compound & case & method & remark & result \\
\hline
2-dimethylaminoethanol adsorbed on bare Cu(111) & molecularly adsorbed at 1.14 per nm² & rev-vdW-DF2 & - & shortest bond from adsorbate N to surface Cu 2.27 Å \\
gas-phase dissociative electron attachment e⁻ + Rh(MeCp)(CO) → Rh(CO)⁻ + MeCp & - & B2GP-PLYP-D3(BJ)//ωB97X-D3(BJ) & not checked against measurements; a ground state's spin is unsure & thermochemical threshold energy at 0 K 1.64 eV \\
octafluorocyclobutane adsorbed on bare α-quartz SiO2(0001), closed by siloxane bridges & coverage 0.70 per nm², intact & ωB97M-V//r2SCAN+rVV10 & not checked against measurements & adsorption energy (negative if bound) -0.34 eV \\
one copper atom on an unsupported 1H-WSe₂ monolayer with two neighbouring selenium vacancies on the upper side & - & r2SCAN+rVV10 & not checked against measurements & barrier to pass through the sheet from where it lands (from above) 2.97 eV; barrier to pass through the sheet from where it lands (from below) 1.35 eV \\
amorphous Si3N4 with 4.3 NH2 and 4.3 NH per nm² & reaction N-H* + SiCl4 → N-SiCl3* + HCl, 1.16 nm² cell, gas at 10 Pa & transition-state theory on HSE06-D3(BJ)//r2SCAN+rVV10 & r2SCAN+rVV10 missed its lab check on sticking probabilities; includes a surface proton's move; its edge-sharing tetrahedra may be unusually reactive; one patch of a glass that a learned potential made; the slab has a lower form & Arrhenius activation energy of the reaction from the adsorbed state (250 °C) 0.72 eV; log10 of the rate constant of the reaction from the adsorbed state in s⁻¹ (250 °C) 6.1 \\
cubic diamond (C) & O_C defect, charge -1, spin 1/2, about Cs symmetry, nucleus: C with 4 C at 1.53 to 1.55 Å, 2.34 Å from the atom with the most spin & r2SCAN on HSE06 geometries & in a test radical the isotropic part was over 25% off the all-electron value & isotropic ¹³C hyperfine coupling a 21.8 MHz; axial ¹³C hyperfine coupling b (A∥ = a + 2b) 2.49 MHz \\
O vacancy with added S near the amorphous Al₂O₃/amorphous InGaZnO₄ interface & 2.4 Å into the a-InGaZnO₄ from interface 1 & HSE06 & one site in one model & net spin moment (charge state 0) 0.00 μB; length of the S atom's shortest bond, to Ga (charge state 0) 2.236 Å; intrinsic atomic orbital (IAO) charge of the S atom (charge state 0) -0.53 e \\
NF₃* on m-HfO₂(001) fluorinated with 7.6 bridging F per nm² & molecularly adsorbed at 0.95 per nm² & r2SCAN+rVV10 & not checked against measurements; one of several forms of this termination; the surface is metastable, as it has a lower form; at best metastable, as a reacted form is lower in r2SCAN+rVV10 & adsorption energy (negative if bound) -0.55 eV \\
bond scission of adsorbed CH₃CH(CH₃)NH₂ that gives CH₃C(CH₃)NH₂* and H* on rhodium (111) & - & harmonic transition-state theory on optB88-vdW//rev-vdW-DF2 & the same calculation in rev-vdW-DF2 missed its lab check on barriers & log10 of the forward rate constant in s⁻¹ (200 °C) 4.6; log10 of the forward rate constant in s⁻¹ (300 °C) 6.0; log10 of the forward rate constant in s⁻¹ (400 °C) 7.0; log10 of the backward rate constant in s⁻¹ (300 °C, per site at unit coverages) 5.3; log10 of the reaction probability per collision from the gas (300 °C) 0.0 \\
La in place of Al at the 180° domain wall on (11-20) in wurtzite AlN & the armchair inversion boundary, charge 0, one defect per 107 Å² of wall & HSE06 on r2SCAN+rVV10 geometries & not checked against measurements; a deeper place may be missing & binding energy to the wall (positive if they attract) 0.048 eV \\
W(110) (clean surface) & reaction HfCl4 → HfCl3* + Cl* at a full inhibitor layer of benzotriazole (bound by benzotriazole → C6H5N3*; 2.0 per nm²), simulation cell cross-section 1.48 nm² & optB88-vdW//r2SCAN+rVV10 & not checked against measurements & transition-state energy (relative to the separated reactants) -1.07 eV; activation barrier (from the adsorbed state) 0.31 eV; shift of the transition-state energy by the inhibitor (inhibited less uninhibited surface, each at its best site) 1.37 eV; reaction energy (from the separated reactants to the adsorbed products) -1.81 eV \\
N substituting for O at the 180° domain wall on (010) in ferroelectric orthorhombic (Pca2_1) HfO₂ & no sign change of the tetragonal X2⁻ mode, polar layers in register, net charge -1, defect at fractional position (0.25, 0.75, 0.25) of the nonpolar parent, O site with CN = 3, wall area 53 Å² per defect & LDA on r2SCAN+rVV10 geometries & not checked against measurements; the wall is held partway through a step, so it depends on the defects' spacing; uncorrected for its images' field, which can attract the wall & binding energy to the wall (positive if they attract) 0.265 eV \\